Calculated properties

## InWN₂ (No. 194)
LDA results
remark: doubtful: it includes the strain energy of another functional's geometry
ΔHf: -0.32 eV atom⁻¹

## AuAgPd2In2 (P-6m2)
PET-OMat-S (machine-learned potential) results
ΔHf: -0.26 eV atom⁻¹

## wurtzite GaAs (P63mc)
GGA-PBE results
ΔHf: -0.34 eV atom⁻¹
experimental value: GaAs (F-43m): formation enthalpy = -71 kJ/mol (298 K)

## VWCN (No. 31)
GGA-PBE results
remark: doubtful: it includes the strain energy of another functional's geometry
ΔHf: -0.56 eV atom⁻¹

## Ge₃STe₂ (No. 164)
GGA-PBE results
ΔHf: -0.09 eV atom⁻¹

## HgPbSSe (No. 156)
rev-vdW-DF2 results
ΔHf: -0.24 eV atom⁻¹

## ZrHfO₄ (No. 123)
GGA-PBE results
ΔHf: -3.46 eV atom⁻¹

## MoSSe (P3m1)
LDA results
remark: doubtful: it includes the strain energy of another functional's geometry
ΔHf: -0.90 eV atom⁻¹

## Ag₄HfSe₂S₂ (No. 113)
GGA-PBEsol results
ΔHf: -0.47 eV atom⁻¹

## Ti₁₂Pb₂TlSn (No. 187)
MACE-MPA-0 (machine-learned potential) results
ΔHf: -0.11 eV atom⁻¹

## hexagonal tungsten disilicide (No. 180)
PET-OMat-S (machine-learned potential) results
ΔHf: -0.26 eV atom⁻¹
experimental value: WSi2 (tetragonal, I4/mmm): formation enthalpy = -22.4 kcal/mol

## TiCo₄Al₈ (No. 139)
MS2 results
remark: doubtful: it includes the strain energy of another functional's geometry
ΔHf: -0.44 eV atom⁻¹

## CoNi3GeSi3 (Pm)
GGA-PBEsol results
ΔHf: -0.54 eV atom⁻¹

## SnSi₄C₅ (No. 156)
r²SCAN results
remark: doubtful: it includes the strain energy of another functional's geometry
ΔHf: -0.02 eV atom⁻¹

## Ti₃SiO₈ (No. 5)
r²SCAN results
remark: doubtful: it includes the strain energy of another functional's geometry
ΔHf: -3.14 eV atom⁻¹

## Co3ZnN (Pm-3m)
PET-OMat-S (machine-learned potential) results
ΔHf: -0.13 eV atom⁻¹

## TaWN₂ (No. 44)
MACE-MPA-0 (machine-learned potential) results
ΔHf: -0.66 eV atom⁻¹

## Hf₂SSe₃ (No. 164), ordered P-3m1 structure with 12% unlike-atom pairs
PET-OMat-S+D3(BJ) (machine-learned potential) results
ΔHf: -1.43 eV atom⁻¹

## AlN (P63/mmc), started as NiAs type
PBE+D3(BJ) results
remark: doubtful: it includes the strain energy of another functional's geometry
ΔHf: -1.24 eV atom⁻¹
experimental value: AlN (hexagonal, P63mc): formation enthalpy = -318 kJ/mol (298 K)

## PbC₆ (No. 191)
GGA-PBE results
ΔHf: 0.09 eV atom⁻¹

## CaHfCo₅Ni₅ (No. 35)
LDA results
ΔHf: -0.06 eV atom⁻¹

## zinc-blende SiGe
LAK results
remark: doubtful: it includes the strain energy of another functional's geometry
ΔHf: 0.05 eV atom⁻¹

## rock-salt InN (Fm-3m), started as rocksalt
PBE+D3 results
remark: doubtful: it includes the strain energy of another functional's geometry
ΔHf: 0.24 eV atom⁻¹
experimental value: InN (P63mc): formation enthalpy = -4.8 kcal/mol (298 K)

## Sn₂CGe (No. 115)
PET-OMat-S (machine-learned potential) results
ΔHf: 0.60 eV atom⁻¹